r²SCAN gives the (110) surface of Nb5Se4 in I4/m (ending in Se over Nb) a shift of the outer Se atoms toward the vacuum, relative to the slab midplane of 0.02 Å.

r²SCAN gives a single Nb ↔ Y site swap in fergusonite YNbO4 in C2/c (charge: 0) a ΔE for site exchange of a nearby atom pair of 2.60 eV.